Calculated properties

r2SCAN run on antifluorite Li2Se (Fm-3m), I substituting for Se, 1 in 16 (remark: doubtful) finished: M_tot per cell = 0.111 μ_B, highest spin moment of any atom = 0.001 μ_B
r2SCAN+rVV10 run on B2NP (R3m), neutral P vacancy (V_P), 28 atoms per supercell finished: M_tot per cell = 1 μ_B, highest spin moment of any atom = 0.388 μ_B
HSE06 run on SnPtS2Se2 (P3m1), N dopant on a S site (N_S) (next to 3 Pt), 1/8 substitution finished: M_tot per cell = 1 μ_B, highest spin moment of any atom = 0.620 μ_B
LDA run on K2NaAlF6 (Fm-3m), neutral F vacancy, 40-atom cell finished: M_tot per cell = 1 μ_B, highest spin moment of any atom = 0.616 μ_B
PBEsol run on ordered Al0.75Ga0.25N (Pm-3m), O dopant on a N site (O_N) (next to 6 Al), 1/16 substitution (remark: doubtful) finished: M_tot per cell = 0.343 μ_B, highest spin moment of any atom = 0.050 μ_B
PBE+D3(BJ) run on WSSe (P-6m2), neutral W vacancy (V_W) (next to 6 S), 24 atoms per supercell (remark: doubtful: the moment doesn't fit the electron count, so bands are partly filled on this k-mesh) finished: M_tot per cell = 0.688 μ_B, highest spin moment of any atom = 0.104 μ_B
mBJ run on HfZr3O8 (Amm2), N substituting for O (site 1 of 6), 12.5% N finished: M_tot per cell = 1 μ_B, highest spin moment of any atom = 0.556 μ_B
PBEsol run on ordered Ga0.5Al0.5As (P3m1), neutral antisite Al on the As sublattice (Al_As) (next to 3 Al and 1 Ga), -0.8% biaxial strain in the (0001) plane, 36-atom supercell (remark: doubtful) finished: M_tot per cell = 0.196 μ_B, highest spin moment of any atom = 0.018 μ_B
r2SCAN+D4 run on ordered Mg0.25Zn0.75F2 (Immm), neutral Zn vacancy (V_Zn) (site 1 of 2), 36 atoms per supercell finished: M_tot per cell = 2 μ_B, highest spin moment of any atom = 0.229 μ_B
PBE run on LaYGeO5 (Pc), As dopant on an O site (As_O) (site 4 of 10), 1/20 substitution finished: M_tot per cell = 1 μ_B, highest spin moment of any atom = 0.252 μ_B
PBE run on ScAlSb2 (scandium aluminum antimonide) (R3m), Zr dopant on a Sc site (Zr_Sc), 1/7 substitution (remark: doubtful) finished: M_tot per cell = 0.247 μ_B, highest spin moment of any atom = 0.055 μ_B
PBEsol run on 4H-BaMnO3 (P63/mmc), neutral Mn vacancy, 40-atom cell (remark: not the ground state) finished: M_tot per cell = 17 μ_B, highest spin moment of any atom = 2.108 μ_B
PBE+D3(BJ) run on GaIn6P7 (gallium indium phosphide) (R3m), neutral P vacancy (V_P) (site 2 of 7), 42 atoms per supercell (remark: doubtful) finished: M_tot per cell = 0.131 μ_B, highest spin moment of any atom = 0.012 μ_B
PBEsol run on CoAs2 (P-1), neutral As vacancy (site 2 of 2), 36-atom cell (remark: doubtful: the moment doesn't fit the electron count, so bands are partly filled on this k-mesh) finished: M_tot per cell = 0.549 μ_B, highest spin moment of any atom = 0.250 μ_B
PBEsol run on Mg2TiSiO6 (R3), In substituting for Si, 1 in 4 finished: M_tot per cell = 0.999 μ_B, highest spin moment of any atom = 0.099 μ_B
PBEsol run on Al3BAs4 (R3m), neutral Al vacancy (V_Al) (site 3 of 3), 32 atoms per supercell (remark: doubtful) finished: M_tot per cell = 0.174 μ_B, highest spin moment of any atom = 0.020 μ_B
PBEsol run on ordered Ge1.5Si1.5N4 (P-6), Al dopant on a Ge site (Al_Ge), 1/6 substitution (remark: doubtful: the moment doesn't fit the electron count, so bands are partly filled on this k-mesh) finished: M_tot per cell = 0.772 μ_B, highest spin moment of any atom = 0.175 μ_B
r2SCAN+rVV10 run on Lu4P2S3 (P-6m2), Ge dopant on a P site (Ge_P) (site 2 of 2), 1/6 substitution (remark: doubtful) finished: M_tot per cell = 0.407 μ_B, highest spin moment of any atom = 0.099 μ_B
r2SCAN run on In3GaAl2P6 (indium gallium aluminum phosphide) (P3m1), neutral In vacancy (V_In) (site 1 of 3), 36 atoms per supercell (remark: doubtful) finished: M_tot per cell = 0.209 μ_B, highest spin moment of any atom = 0.027 μ_B
r2SCAN run on SnGeSi (P3m1), Al substituting for Ge (next to 3 Ge and 1 Si), 1 in 12 (remark: doubtful) finished: M_tot per cell = 0.008 μ_B, highest spin moment of any atom = 0.000 μ_B
revPBE+D3(BJ) run on InGaO3 (indium gallium oxide) (R3c), Cd dopant on an In site (Cd_In), 25% Cd doping finished: M_tot per cell = 1 μ_B, highest spin moment of any atom = 0.139 μ_B
SCAN run on wurtzite magnesium telluride (P6_3mc), Br dopant on a Te site (Br_Te), 1-in-18 doping, with -0.5% equibiaxial strain parallel to (0001) (remark: doubtful) finished: M_tot per cell = 0.259 μ_B, highest spin moment of any atom = 0.007 μ_B
PBE run on TiSnO4 (titanium tin oxide) (F-43m), Al dopant on a Ti site (Al_Ti), 1/4 substitution finished: M_tot per cell = 1 μ_B, highest spin moment of any atom = 0.204 μ_B
r2SCAN run on Ba3ZrSnO7 (barium zirconium tin oxide) (I4mm), neutral Ba vacancy (V_Ba) (site 1 of 3), 24 atoms per supercell finished: M_tot per cell = 2 μ_B, highest spin moment of any atom = 0.268 μ_B
PBE run on Zn3InAlO6 (R3m), Tl substituting for Zn (site 1 of 3), 1 in 12 (remark: doubtful) finished: M_tot per cell = 0.125 μ_B, highest spin moment of any atom = 0.026 μ_B
r2SCAN run on ScAlO3 (scandium orthoaluminate) (R3c), neutral Al vacancy (V_Al), 40 atoms per supercell finished: M_tot per cell = 3 μ_B, highest spin moment of any atom = 0.511 μ_B
revPBE run on ordered Hf0.25Zr0.25Ti0.5O2 (P2), Nb dopant on a Ti site (Nb_Ti) (site 2 of 2), 1/4 substitution finished: M_tot per cell = 0.999 μ_B, highest spin moment of any atom = 0.357 μ_B
PBEsol run on ordered NaMgSb0.5As0.5 (Pmma), Te dopant on a Sb site (Te_Sb), 1/4 substitution (remark: doubtful: the moment doesn't fit the electron count, so bands are partly filled on this k-mesh) finished: M_tot per cell = 0.555 μ_B, highest spin moment of any atom = 0.012 μ_B
PBEsol run on C (carbon) (Fd-3m), P at a substitutional site (P_C), 1/54 substitution (remark: doubtful) finished: M_tot per cell = 0.001 μ_B, highest spin moment of any atom = 0.000 μ_B
PBEsol run on BaFe2S4 (P63), Co substituting for Fe, 1 in 8 finished: M_tot per cell = 1 μ_B, highest spin moment of any atom = 2.648 μ_B
PBEsol+U run on Cs2TiF6 (P-3m1), O substituting for F, 8.33% O finished: M_tot per cell = 1 μ_B, highest spin moment of any atom = 0.715 μ_B
PBE run on LiSrIn3P4 (lithium strontium indium phosphide) (P-43m), Cd dopant on an In site (Cd_In), 16.7% Cd doping (remark: doubtful) finished: M_tot per cell = 0.001 μ_B, highest spin moment of any atom = 0.000 μ_B